Simulation summary

[r2SCAN+rVV10] Eu2Pt2O7 (Fd-3m) (remark: the magnetic order is undecided): largest atomic moment = 5.93 μB, magnetisation = 1.03 T, size of the spin polarisation at Fermi level = 92 %
[r2SCAN+U] Rb2ScCrF6 (Fm-3m) (remark: the magnetic order is undecided): largest atomic moment = 4.02 μB, magnetisation = 0.35 T, lead of parallel spins over the best other order = 0.0 meV per magnetic atom